{"formula": "LaAl", "sg": "Cmcm", "case": "Cd substituting for Al (4-fold site), 25% Cd", "xc": "DFT (r2SCAN)", "unit-cell parameter a [Å]": 9.458, "unit cell dimension b [Å]": 7.923, "c-axis lattice parameter [Å]": 5.801, "average nearest-neighbor distance at the 4-coordinate dopant site [Å]": 2.848, "relative change in mean atomic volume [%]": 2.329}
{"formula": "Bi2Pd", "sg": "Pa-3", "case": "Sn substituting for Bi, 1 in 16", "xc": "DFT (r2SCAN)", "unit-cell parameter a [Å]": 6.758, "average nearest-neighbor distance at the 4-coordinate dopant site [Å]": 2.800, "relative change in mean atomic volume [%]": -0.656}
{"formula": "WLuO₄", "sg": "P2/c", "xc": "DFT (r2SCAN)", "unit-cell parameter a [Å]": 5.048, "unit cell dimension b [Å]": 5.503, "c-axis lattice parameter [Å]": 5.142, "density [g cm⁻³]": 9.925, "average nearest-neighbor distance [Å]": 1.955, "lattice angle β of the conventional cell [degrees]": 97.91}
{"formula": "Mg2PdO4", "sg": "Cmmm", "xc": "hybrid DFT (HSE06)", "unit-cell parameter a [Å]": 5.962, "unit cell dimension b [Å]": 8.473, "c-axis lattice parameter [Å]": 2.991}
{"formula": "Ag₂CaBaAs₂", "sg": "P-3m1", "case": "zinc incorporated on the silver sublattice, 1 in 8", "xc": "DFT (r2SCAN)", "unit-cell parameter a [Å]": 4.529, "c-axis lattice parameter [Å]": 8.385, "average nearest-neighbor distance at the 3-coordinate dopant site [Å]": 2.519, "relative change in mean atomic volume [%]": -0.119}
{"formula": "3R-silver indium oxide", "case": "tantalum incorporated on the silver sublattice, 1 in 7", "xc": "DFT (r2SCAN)", "unit-cell parameter a [Å]": 3.295, "c-axis lattice parameter [Å]": 19.10, "average nearest-neighbor distance at the 2-coordinate dopant site [Å]": 1.947, "relative change in mean atomic volume [%]": 1.406}
{"formula": "Nb₄Ta₂As₃P₃", "sg": "P1", "xc": "DFT (r2SCAN)", "unit-cell parameter a [Å]": 3.384, "unit cell dimension b [Å]": 3.396, "c-axis lattice parameter [Å]": 17.59}
{"formula": "CuCa₄", "sg": "P-1", "case": "lithium incorporated on the copper sublattice, 1 in 6", "xc": "DFT (r2SCAN)", "unit-cell parameter a [Å]": 6.467, "unit cell dimension b [Å]": 7.407, "c-axis lattice parameter [Å]": 8.664, "average distance from the dopant atom to the nearest neighboring atom [Å]": 2.597, "relative change in mean atomic volume [%]": 1.733}
{"formula": "Ni₅Pt₆Mo", "sg": "Cmmm", "case": "gallium incorporated on the platinum sublattice (next to 2 Mo, 6 Ni and 4 Pt), 1 in 18", "xc": "DFT (PBEsol)", "unit-cell parameter a [Å]": 3.793, "unit cell dimension b [Å]": 11.34, "c-axis lattice parameter [Å]": 7.324, "average nearest-neighbor distance at the 12-coordinate dopant site [Å]": 2.627, "relative change in mean atomic volume [%]": -0.314}
{"formula": "α′-digallium trisulfide", "sg": "Cc", "case": "sodium incorporated on the gallium sublattice (site 2 of 2), 1 in 12", "xc": "DFT (r2SCAN)", "unit-cell parameter a [Å]": 11.47, "unit cell dimension b [Å]": 6.580, "c-axis lattice parameter [Å]": 7.051, "average nearest-neighbor distance at the 4-coordinate dopant site [Å]": 2.663, "relative change in mean atomic volume [%]": 3.417}
{"formula": "Mg2Pd3Sn", "sg": "P-3m1", "xc": "DFT (r2SCAN)", "unit-cell parameter a [Å]": 4.529, "c-axis lattice parameter [Å]": 5.531, "density [g cm⁻³]": 8.225, "average nearest-neighbor distance [Å]": 2.741, "shortest interatomic distance d_min [Å]": 2.729}
{"formula": "cadmium indium oxide", "sg": "I4₁/amd", "case": "hafnium incorporated on the indium sublattice, 1 in 8", "xc": "DFT (r2SCAN)", "unit-cell parameter a [Å]": 6.540, "c-axis lattice parameter [Å]": 9.260, "average nearest-neighbor distance at the 6-coordinate dopant site [Å]": 2.100, "relative change in mean atomic volume [%]": 0.917}